Calculated properties

Q: What does r2SCAN give for the (100) surface of PtNiGeSi [P21] (4.9 Å film) (remark: doubtful: it includes the strain energy of another functional's geometry)?
A: The surface energy σ is 0.67 J m⁻².

Q: What does r2SCAN give for the (11-20) facet of TiTaNbC3 [P3m1] (7.7-Å-thick slab)?
A: The surface energy σ is 3.54 J m⁻².

Task: estimate the PBEsol result for the (001) surface of CoB [Pnma] (7.8 Å film).
Answer: surface energy σ 3.60 J m⁻²

Q: What does PBE give for the (0 0 1) facet of RbBiO2 [C2/c] (12.6-Å-thick slab)?
A: The surface energy σ is 0.25 J m⁻².

Task: estimate the MACE-MPA-0 (machine-learned potential) result for the (1 0 0) facet of LiCuIn4 [I422] (13.5-Å-thick slab).
Answer: surface energy σ 0.48 J m⁻²

Task: estimate the r2SCAN result for the (0 1 0) facet of W2MoCrN4 [Cm] (7.1-Å-thick slab) (remark: doubtful: it includes the strain energy of another functional's geometry).
Answer: surface energy σ 2.24 J m⁻²

Q: What does r2SCAN give for the (110) surface of SrCaPBr [P4/mmm] (9.2 Å film) (remark: doubtful: it includes the strain energy of another functional's geometry)?
A: The surface energy σ is 0.32 J m⁻².

Q: What does PBEsol give for the (11-20) facet of HfWC [P3m1] (7.7-Å-thick slab)?
A: The surface energy σ is 3.23 J m⁻².

Task: estimate the LDA result for the (0 0 1) facet of ordered Ta0.6Nb0.4 [C2/m] (5.1-Å-thick slab).
Answer: surface energy σ 2.81 J m⁻²

Q: What does PET-OMat-S (machine-learned potential) give for the (1 0 0) facet of Sr2Bi [I4/mmm] (7.5-Å-thick slab)?
A: The surface energy σ is 0.41 J m⁻².

Q: What does PBE give for the (0 0 1) facet of Hg2P3Cl [C2/c] (3.7-Å-thick slab) (remark: doubtful: it includes the strain energy of another functional's geometry)?
A: The surface energy σ is 0.38 J m⁻².

Task: estimate the r2SCAN+rVV10 result for the (1 1 0) facet of rutile germanium oxide (15.6-Å-thick slab) (remark: doubtful: it includes the strain energy of another functional's geometry).
Answer: surface energy σ 1.50 J m⁻²